formula  space group  case  method  remark  result
[Ni(C3H6NO3)(H2O)4]⁺ cation in water  -  octahedral, triplet, ligand bound by 1 amine N and 1 carboxyl O, protonated at alcohol O; ligand, in any protonation state: L-serinate  ωB97M-V/SMD//B3LYP-D4 with no outer waters  -  Ni–O(carboxy) WBI 0.20; Ni–N(amine) Wiberg bond index 0.23; lowest Ni–O(H2O) WBI 0.15; largest Ni–O(water) Wiberg bond index 0.17
the gas-phase oxidative addition W(CO)5 + SiH2Cl2 → WH(SiHCl2)(CO)5  -  -  r2SCAN-D4//ωB97X-D3(BJ)  the same calculation in ωB97M-V missed its lab check on activation energies  singlet TS enthalpy relative to isolated reactants (T = 298 K) -23.4 kJ mol⁻¹
zinc-blende AlP  -  fluorine substitutional on phosphorus, neutral, F relaxed off the site, like an interstitial beside a vacancy, 1e20 defects/cm³  HSE06 (partly with r2SCAN force constants) + T-matrix and Boltzmann transport  the same calculation in r2SCAN missed its lab check  lattice thermal conductivity (T = 300 K, boundary mean free path Λb = 20 nm) 9.77 W/m·K; lattice thermal conductivity (T = 300 K, boundary mean free path Λb = 100 nm) 17.5 W/m·K; lattice thermal conductivity (T = 300 K, boundary mean free path Λb = 1000 nm) 27.9 W/m·K
tetragonal Al3Nb  I4/mmm  Nb_Al–Al_i defect pair, lowest such form found, D022 structure  DFT-r2SCAN  -  relaxation volume in a 108-site supercell 27.7 Å³
4H-SiC  P63mc  S on Si's site next to a vacancy of Si, in the lowest form on its migration path  DFT-HSE06  a rival form or path lies close; not checked against measurements  lowest eigenvalue of the elastic dipole tensor in charge state -2, with the Fermi level at the VBM (positive for lattice expansion) -8.5 eV; middle of the three eigenvalues of the elastic dipole P, charge state q = -2, Fermi level pinned at the VBM, P > 0 for expansion -1.4 eV; maximum principal elastic dipole, charge -2, EF − E_VBM = 0 (positive for expansion) 4.5 eV
alpha-quartz SiO2  -  defect pair of a silicon vacancy defect and a zirconium substitutional on silicon, charge -1, spin 1/2, about C1 symmetry, nucleus: Si with 4 O at 1.59 to 1.71 Å, 2.43 Å from the atom with the most spin  PBEsol on HSE06 geometries  the isotropic part lacks core polarization  isotropic HFCC of ²⁹Si 10.4 MHz; ²⁹Si anisotropic hyperfine parameter b (with A∥ = a + 2b) -0.53 MHz
cubic GaAs  F-43m  titanium at a substitutional gallium site at the extrinsic stacking fault on the (111) plane, charge +1  PBEsol on rescaled r2SCAN geometries (VASP)  not checked against measurements; uncertain by about 0.005 eV from the potential step across the fault  dopant segregation energy at the site closest to the fault plane, taken from the side of the polar fault with the lower dopant energy, negative values meaning segregation is favored -0.061 eV; dopant segregation energy at the most favorable site near the fault, taken from the side of the polar fault with the lower dopant energy, negative values meaning segregation is favored -0.081 eV
tetragonal (P42/nmc) HfO2 with La on 6.25% of the cation sites and compensating vacancies on 1.56% of the O sites  -  clamped to the polar phase's (111) plane at -1% biaxial strain, in its own lowest orientation, one quasi-random Hf30La2O63 cell  DFT-PBEsol  the same calculation in r2SCAN+rVV10 missed its lab check; the tetragonal cell is distorted, and is tetragonal only on average  average low-frequency dielectric constant at constant strain 35.3; clamped out-of-plane static dielectric constant, with the fourfold axis tilted about 55° from the normal 40.9; smallest principal static relative permittivity, strain-clamped 24.8; middle principal static relative permittivity at fixed strain 32.3; largest eigenvalue of the static dielectric tensor at fixed strain 48.7
SiH3 adsorbed on Mo(110) precovered with 3.6 Br per nm²  -  1.12 nm² cell  optB88-vdW//rev-vdW-DF2  the same calculation in rev-vdW-DF2 missed its lab check on clean surfaces; an adsorbed state may be short-lived  E_form using SiH4 gas and H2 gas as references -1.84 eV; E_ads − E_ads(clean surface), positive if weaker 0.12 eV
Si(100)-(2×1), with one H on each dimer atom, then modified (H replaced by Br: 6.8 per nm²)  -  recoil ejection of Br from the surface, kick along the outward normal to the Br atom, which has 1 Br-Si bond to the surface and is outermost, 1.18 nm² cell at 0 K, one trajectory after a recoil of 4.862 eV  r2SCAN molecular dynamics  -  instantaneous Ek of Br in the surface-normal direction at 16.17 fs 3.98 eV; instantaneous Ek of Br in the surface-normal direction at 34.9 fs 2.75 eV; instantaneous Ek of Br in the surface-normal direction at 53.61 fs 1.83 eV; instantaneous Ek of Br in the surface-normal direction at 81.43 fs 0.97 eV; instantaneous Ek of Br in the surface-normal direction at 121.18 fs 0.59 eV
*CH3 → *CH2 + *H over Ru(0001)  -  -  optB88-vdW//rev-vdW-DF2  the same calculation in rev-vdW-DF2 missed its lab check  forward activation barrier from the adsorbed reactant 0.49 eV
Al  Fm-3m  cleavage through a sheet of P on Al sites in the (111) plane, 3.63 P per nm² or 1 per 4 primitive cells of the plane, neutral cell, cut between atomic planes 2.30 Å apart  r2SCAN+rVV10 on r2SCAN geometries  not checked against measurements  ideal work of separation to form two relaxed surfaces 1.712 J m-2